Simulation summary

Formula & Symmetry & System & Functional & Remark & Result & observed \\
\hline
LaTaO$_{4}$ & I4$_{1}$/a & at 10 GPa & optB88-vdW & - & calculated E$_{g}$ (direct) 4.678 eV & - \\
CaZrO$_{3}$ & R$\bar{3}$c & - & N12 & - & calculated E$_{g}$ (direct) 4.035 eV & - \\
Hg$_{2}$MgSTe$_{2}$ & I$\bar{4}$m2 & - & HSE06 & - & calculated E$_{g}$ (direct) 1.054 eV & - \\
SnSe & P2$_{1}$/m & -1% uniaxial strain along [100] & SOGGA & - & calculated E$_{g}$ (direct) 0.439 eV & unstrained SnSe (Pnma): smallest direct gap 1.3 eV \\
ordered Cd$_{0.75}$Hg$_{0.25}$Te & Amm2 & - & PBEsol & - & calculated E$_{g}$ (direct) 0.169 eV & Cd0.75Hg0.25Te (alloy, F-43m): optical gap 1.03 eV (film, electrodeposited, annealed at 300 C, optical absorption) \\
C$_{4}$H$_{10}$N$_{2}$S$_{4}$ & P2$_{1}$/c & +3% shear strain between [010] and [001] & HSE06+D3(BJ) & - & calculated E$_{g}$ (direct) 1.588 eV; direction-averaged hole mass m$_{h}$ (harmonic mean) 1.314 m_0 & - \\
C & Fd-3m & - & PBEsol & - & calculated E$_{g}$ (direct) 5.580 eV & smallest direct gap 7.3 eV (diamond, Γ25'v to Γ15c) \\
ordered AgInSe$_{1.25}$S$_{0.75}$ & P1 & +2% biaxial strain in the (001) plane, other dimensions held & PBEsol & doubtful: the gap is so narrow that the bands may be crossed or inverted & calculated E$_{g}$ (direct) 0.099 eV & - \\
SrSc2O4 & Ama2 & - & PBEsol & - & calculated E$_{g}$ (direct) 3.692 eV & - \\
Mg$_{2}$CuGaSe$_{4}$ & I$\bar{4}$ & at 4 GPa & HSE06 & - & calculated E$_{g}$ (direct) 2.523 eV; median optical transition energy E$_{med}$ 6.991 eV & - \\
HgB$_{2}$C$_{8}$N$_{8}$ & P$\bar{3}$m1 & at 1.5 GPa & HSE06+D3 & - & calculated E$_{g}$ (direct) 6.349 eV & - \\
CaZrSiGeO$_{7}$ & P1 & -2.4% biaxial strain in the (001) plane & HSEsol & - & calculated E$_{g}$ (direct) 6.426 eV & - \\